crystal & system & method & remark & result \\
\hline
aqueous cleavage of the Zn-O bond of Zn(OH)(H2O)2-OZn(OH)(H2O)2 (a cluster model of an oxide of In, Ga, Zn or Sn, such as IGZO or ITO) by two HF & extra explicit H2O: 3, etchant: 1 mol/L, preassociated, pathway: metal binds incoming ligand first & LC-ωPBE-D3(BJ)/SMD//B3LYP-D4 & this method missed its lab check; the change with temperature is unreliable; the metal has fewer neighbors than in many solids, so may react far more easily than its film; the metal may hold too few waters; ωB97M-V's barriers on metals are below measured ones; forms with a further bridge, which can be much lower, were left out & log10 of the Eyring rate per bond in s⁻¹ (80 °C, 1 mol/L of preassociated etchant) 7.2 \\
Si-O bond breaking by HF + H$_3$O⁺ (aqueous, SiO_xN_y cluster model SiF$_3$-OSi(NH$_2$)$_3$) & 3 extra explicit H2O, [preassociated etchant] = 1 M, associative mechanism & ωB97M-V/C-PCM//B3LYP-D4 & this method missed its lab check; the change with temperature is unreliable & log10 of the Eyring rate per bond in s⁻¹ (80 °C, 1 mol/L of preassociated etchant) 6.2 \\
the aqueous cleavage of the Ge-Si bond of Ge(SiH3)(OH)2-SiH3 (a cluster model of SiGe) by water & 3 further explicit waters, in pure water, associative path & LC-ωPBE-D3(BJ)/SMD//B3LYP-D4 & this method missed its lab check; the change with temperature is unreliable; ωB97M-V's barriers for Ge and SiGe are far above those from measured etch rates & log10 of the Eyring rate per bond in s⁻¹ (80 °C, in pure water) -13.8; log10 of the Eyring rate per bond in s⁻¹ (160 °C, in pure water) -10.5 \\
aqueous-phase scission of the Si-O linkage by H$_3$PO$_4$ in the Si(CH$_3$)(OH)$_2$-OSiH$_3$ cluster representing a low-κ SiCOH dielectric & 3 extra explicit H2O, [etchant] = 1 M, associative pathway & DLPNO-CCSD(T)/CBS//B3LYP-D4 plus ωB97M-V/SMD solvation & this method missed its lab check; the change with temperature is unreliable & log10 of the Eyring rate per bond in s⁻¹ (80 °C, 1 mol/L of etchant) -3.1; log10 of the Eyring rate per bond in s⁻¹ (160 °C, 1 mol/L of etchant) -2.1 \\
the aqueous cleavage of the Hf-O bond of Hf(OH)3-OHf(OH)3 (a cluster model of HfO2) by HF2⁻ with NH4⁺ & 3 further explicit waters, etchant at 1 mol/L, its parts already together, a path on which the metal first binds the new group & ωB97M-V/C-PCM//B3LYP-D4 & this method missed its lab check; the change with temperature is unreliable; the metal has fewer neighbors than in many solids, so may react far more easily than its film; the metal may hold too few waters; ωB97M-V's barriers on metals are below measured ones; forms with a further bridge, which can be much lower, were left out & log10 of the Eyring rate per bond in s⁻¹ (80 °C, 1 mol/L of preassociated etchant) -1.9 \\
Si–H bond cleavage in Si(OH)$_2$F-H by OH⁻ in aqueous solution & 3 extra explicit H2O, [etchant] = 1 M, associative pathway & DLPNO-CCSD(T)/CBS//B3LYP-D4 plus ωB97M-V/SMD solvation & this method missed its lab check; the change with temperature is unreliable & log10 of the Eyring rate per bond in s⁻¹ (80 °C, 1 mol/L of etchant) 5.0 \\
the aqueous cleavage of the Al-O bond of AlF2(H2O)-OAl(OH)2(H2O) (a cluster model of Al2O3) by H2O2 (keeping its O-O bond) & 3 further explicit waters, etchant at 1 mol/L, a path on which the metal first binds the new group & LC-ωPBE-D3(BJ)/SMD//B3LYP-D4 & this method missed its lab check; the change with temperature is unreliable; the metal has fewer neighbors than in many solids, so may react far more easily than its film; the metal may hold too few waters; ωB97M-V's barriers on metals are below measured ones; forms with a further bridge, which can be much lower, were left out & log10 of the Eyring rate per bond in s⁻¹ (80 °C, 1 mol/L of etchant) 4.6 \\
the aqueous cleavage of the Si-Si bond of Si(SiH3)2(OH)-SiH3 (a cluster model of silicon) by HF2⁻ & 6 further explicit waters, etchant at 1 mol/L, associative path & ωB97M-V/C-PCM//B3LYP-D4 & this method missed its lab check; the change with temperature is unreliable & log10 of the Eyring rate per bond in s⁻¹ (80 °C, 1 mol/L of etchant) -0.6 \\
aqueous cleavage of the B-O bond of B(OH)2-OSi(OH)3 (a cluster model of borosilicate glass) by water (helped by acetic acid) & 3 extra explicit H2O, [etchant] = 1 M, associative pathway & PBE0-D3(BJ)/SMD//B3LYP-D4 & this method missed its lab check; the change with temperature is unreliable & log10 of the Eyring rate per bond in s⁻¹ (80 °C, 1 mol/L of etchant) 4.7 \\
Ge-Sn bond oxidation in GeSn (modeled as a Ge(OH)$_3$-SnH$_3$ cluster) by peracetic acid (PAA) in aqueous solution & reactants plus 3 explicit H2O, etchant conc. 1 M, multistep oxidative route & LC-ωPBE-D3(BJ)/SMD//B3LYP-D4 & this method missed its lab check; the change with temperature is unreliable; B3LYP-D4 and ωB97M-V disagree, so the saddle may be misplaced & log10 of the Eyring rate per bond in s⁻¹ (80 °C, 1 mol/L of etchant) -8.4 \\
Si–Si bond rupture in aqueous medium with NH$_3$ as the etching species (silicon represented by the cluster Si(OH)$_3$–SiH$_3$) & 3 extra explicit H2O, [etchant] = 1 M, associative pathway & DLPNO-CCSD(T)/CBS//B3LYP-D4 plus ωB97M-V/SMD solvation & this method missed its lab check; the change with temperature is unreliable & log10 of the Eyring rate per bond in s⁻¹ (80 °C, 1 mol/L of etchant) -4.6 \\
the aqueous oxidation of the Si-H bond of Si(NH2)3-H (a cluster model of hydrogen-rich nitride or polysilazane) by HO2⁻ & 3 further explicit waters, etchant at 1 mol/L, multistep oxidation & DLPNO-CCSD(T)/CBS//B3LYP-D4 plus ωB97M-V/SMD solvation & this method missed its lab check; the change with temperature is unreliable & log10 of the Eyring rate per bond in s⁻¹ (80 °C, 1 mol/L of etchant) 3.9 \\
aqueous Ga(OH)$_2$(H$_2$O)-AsH$_2$ + HCl reaction (Ga–As cleavage, GaAs cluster model) & with 3 extra waters treated explicitly, 1 mol L⁻¹ preassembled etchant, direct pathway involving no adduct & DLPNO-CCSD(T)/CBS//B3LYP-D4 plus ωB97M-V/SMD solvation & this method missed its lab check; the change with temperature is unreliable; a lower path may exist; the metal has fewer neighbors than in many solids, so may react far more easily than its film; the metal may hold too few waters; ωB97M-V's barriers on metals are below measured ones & log10 of the Eyring rate per bond in s⁻¹ (80 °C, 1 mol/L of preassociated etchant) -0.3 \\
the aqueous cleavage of the Hf-N bond of Hf(OH)3-NHHf(OH)3 (a cluster model of the oxidised surface of a nitride of Hf) by H2O2 (keeping its O-O bond) & 3 further explicit waters, etchant at 1 mol/L, a path on which the metal first binds the new group & ωB97M-V/C-PCM//B3LYP-D4 & this method missed its lab check; the change with temperature is unreliable; the metal has fewer neighbors than in many solids, so may react far more easily than its film; the metal may hold too few waters; ωB97M-V's barriers on metals are below measured ones; forms with a further bridge, which can be much lower, were left out & log10 of the Eyring rate per bond in s⁻¹ (80 °C, 1 mol/L of etchant) 1.2 \\
splitting of SiHF$_2$-H at the Si-H bond by F⁻ under aqueous conditions & 3 extra explicit H2O, [etchant] = 1 M, associative pathway & ωB97M-V/C-PCM//B3LYP-D4 & this method missed its lab check; the change with temperature is unreliable & log10 of the Eyring rate per bond in s⁻¹ (80 °C, 1 mol/L of etchant) -1.9 \\
the aqueous cleavage of the Si-H bond of Si(OSiH3)(SiH3)2-H (a cluster model of silicon's native oxide) by water & 3 further explicit waters, in pure water, associative path & ωB97M-V/C-PCM//B3LYP-D4 & this method missed its lab check; the change with temperature is unreliable & log10 of the Eyring rate per bond in s⁻¹ (80 °C, in pure water) -3.8; log10 of the Eyring rate per bond in s⁻¹ (160 °C, in pure water) -2.4 \\